First-principles data

Compound  Symmetry  System  Theory  Remark  Result
SiS2  No. 14  substitutional In impurity at the Si site (In_Si), 12.5% In doping  r2SCAN+D3(BJ)  -  cell parameter a 6.278 Å; b 7.802 Å; cell parameter along the c axis 5.953 Å; ⟨dNN⟩ (dopant site, 4-fold coordination) 2.468 Å; atomic volume change ΔΩ/Ω0 1.523 %
TiFeCo4  F-43m  Cu substituting for Co, 1 in 16  PBEsol  doubtful  cell parameter a 6.518 Å; ⟨dNN⟩ (dopant site, 6-fold coordination) 2.326 Å; atomic volume change ΔΩ/Ω0 0.420 %
Mg4IrPdGe2  P-6m2  -  r2SCAN  -  cell parameter a 4.325 Å; cell parameter along the c axis 8.640 Å
Bi2O2ClBr  No. 99  -  r2SCAN+D3(BJ)  -  cell parameter a 3.906 Å; cell parameter along the c axis 7.761 Å
Zr2Nb2CN  No. 99  substitutional vanadium impurity at the Nb site (next to 4 C and 1 N), 1 out of 8  r2SCAN  -  cell parameter a 3.128 Å; cell parameter along the c axis 9.167 Å; ⟨dNN⟩ (dopant site, 5-fold coordination) 2.150 Å; atomic volume change ΔΩ/Ω0 -1.401 %
Ta4NbMo  P4/mmm  -  r2SCAN  -  cell parameter a 3.270 Å; cell parameter along the c axis 9.884 Å; calculated density 14.34 g/cm3; average nearest-neighbor distance ⟨dNN⟩ 2.810 Å; average distance between Mo and its 8 nearest neighbours 2.789 Å
CoPt3  Pm-3m  Pb substituting for Pt, 1 in 24  PBEsol  -  cell parameter a 3.851 Å; ⟨dNN⟩ (dopant site, 12-fold coordination) 2.780 Å; atomic volume change ΔΩ/Ω0 1.657 %
Cd8SSe7  P3m1  Zn substituting for Cd (site 7 of 8), 1 in 24  r2SCAN  -  cell parameter a 4.303 Å; cell parameter along the c axis 28.07 Å; ⟨dNN⟩ (dopant site, 4-fold coordination) 2.452 Å; atomic volume change ΔΩ/Ω0 -0.978 %